DFT results

At the optB88-vdW//rev-vdW-DF2 level, the reaction PF3* → PF2* + F* on Al/Ir-terminated IrAl(110) (remark: the same calculation in rev-vdW-DF2 missed its lab check; no saddle, as the path falls straight to the products) shows a ΔE_max of the proposed path vs. adsorbed reactant of 0.17 eV and an apparent barrier along the proposed path, referenced to the gas-phase reactant of -1.75 eV.
According to RPBE//rev-vdW-DF2, the reaction Mo((CH3)3CN)* → Mo* + (CH3)3CN* on Mo(110) precovered with 10.7 O per nm² (1.12 nm² cell) (remark: the layer rearranges into a higher form than its reference, and a lower one may exist; the layer has a lower arrangement that the search missed; no saddle, and the path may rise further) has a ΔE_max of the proposed path vs. adsorbed reactant of 0.52 eV.
According to r2SCAN+rVV10//rev-vdW-DF2, the decomposition of surface-bound MoO(OH)Cl2 to surface-bound MoOCl2 and OH on silicon-terminated Mo5Si3(110) (remark: the same calculation in rev-vdW-DF2 missed its lab check; a bond is so stretched that an adsorbate may be little more than its pieces; the barrier may be far too high, as the path may not begin at the reactant's lowest pose; no saddle, as the path falls straight to the products) has a ΔE_max of the proposed path vs. adsorbed reactant of 0.43 eV.
According to r2SCAN+rVV10//rev-vdW-DF2, SiHI* → SiI* + H* on the Si-terminated (10-11) surface of hexagonal MoSi2 (remark: the same calculation in rev-vdW-DF2 missed its lab check; the surface itself rearranges; no saddle was found on the path) has a ΔE_max of the proposed path vs. adsorbed reactant of 0.13 eV.